First-principles data

formula, case, functional, remark, net Ru growth per cycle (400 °C) [atoms/nm²]
"[RuCl₂(CO)₃]2 + NH₃ + H₂ thermal ALD of Ru on an Ru(0001) substrate, reactants dosed in the order listed", "doses: 10 Pa for 2 s then 100 Pa for 10 s then 100 Pa for 10 s, with 5 s purges", a mean-field microkinetic model on r2SCAN+rVV10//rev-vdW-DF2 (worse than guessing on published processes), "this model missed its lab check; the model has no sink for the precursor's carbon, so any that stays limits growth; unlimited, CVD-like growth from an endless supply of gas; the outcome rests on a by-product's vapour pressure, which is very unsure", 3.3